Simulation summary

An O atom (of a hydroxyl; neighbours Zn at 2.04 Å (which has 4 O), In at 2.13 Å (5 O), Zn at 2.36 Å (5 O); H at 0.971 Å; 0.97 Å from the defect) at interstitial H (charge +1; as a hydroxyl; nearest metals Zn at 2.4 Å, Zn at 2.5 Å, In at 2.6 Å, Zn at 2.7 Å and Zn at 3.0 Å) in amorphous In-Ga-Zn oxide (In:Ga:Zn = 1:3:2) (1 eV broadening, energy scale calibrated to ZnO's measured peak) was studied in r2SCAN with a full core hole (remark: such values missed their lab check; a learned potential made the glass), where its oxygen K-edge photoabsorption onset (defined by σ reaching 0.25 Mb) equals 533.27 eV, its center of gravity of the O K-edge absorption from 528 to 548 eV equals 539.12 eV and its energy position E_max of the only O K-edge XAS maximum equals 535.9 eV.

Within LDA, Pca2₁ ZrO₂ with 3.12% Ge on the cation sites (fully relaxed, single Zr₃₁GeO₆₄ SQS) is found to have a mean static dielectric constant at fixed strain of 24.8, an ε11^S (static, a = long axis) of 21.0, a static relative permittivity εr along the b axis at constant strain of 27.0 and a static relative permittivity εr along the polar c-axis at constant strain of 26.5.

the gas-phase reaction LaEt3 → LaHEt2 + C2H4 was studied in CCSD(T)//PBE0-D3(BJ) (remark: not checked against measurements; the saddle lies below the separated products), where its one-step enthalpy of the transition state relative to the reactants at 298 K equals 79.8 kJ/mol.

Within r²SCAN, F segregant at the Ta-terminated Rh(111)/WC-type TaN(0001) coincidence interface (optimal segregation site, A = 1.00 nm² per solute, coincidence lattice of 16:13 surface meshes, azimuthal rotation 13.9°, TaN strained by 1.5% and 1.5%) (remark: an idealized interface, with no sites tried inside the TaN) is found to have a minimum F-Ta distance from the solute of 2.03 Å, a minimum F-N distance from the solute of 2.47 Å, a minimum F-Rh distance from the solute of 2.75 Å, a Bader charge of the fluorine solute of -0.80 e and a F solute Voronoi volume of 11.2 Å³.